First-principles data

[HSE06] F on N's site with added H near the interface of Al2O3 on GaN(0001), 4.7 Å inside GaN from interface 1, Al₂O₃/GaN on the (0001) Ga face (remark: one site in one model; its depth differs with its charge; this method missed its lab check): isotropic Ga-69 hyperfine coupling constant of the atom with the largest spin density, charge state +2 = 1559.6 MHz
[HSE06] Ga-for-As substitution near the interface of pseudomorphic In₀.₅Ga₀.₅As on InP(001), 9.6 Å from interface 2 on the In₀.₅Ga₀.₅As side, at a site with 2 Ga and 2 In nearest neighbours (remark: one site in one model; this method missed its lab check): isotropic Ga-69 hyperfine coupling constant of the atom with the largest spin density, charge state -1 = -2.4 MHz
[HSE06] vacant Ga site near the interface of Al₂O₃ on a GaAs(001) substrate with Ga termination, 9.0 Å into the GaAs from interface 2, the lower cation-terminated (001) face of GaAs against Al2O3, at a site bonded to 4 As (remark: one site in one model; the defect moves or rebonds away from this site; this method missed its lab check): isotropic Ga-69 hyperfine coupling constant of the atom with the largest spin density, charge state 0 = 2251.4 MHz
[HSE06] near-interface N vacancy in Al₂SiO₅/GaN(0001), d = 6.1 Å from interface 2 into GaN, (0001̄) N-face of GaN abutting Al₂SiO₅, NN: 4 Ga (remark: one site in one model; this method missed its lab check): isotropic Ga-69 hyperfine coupling constant of the atom with the largest spin density, charge state 0 = 842.3 MHz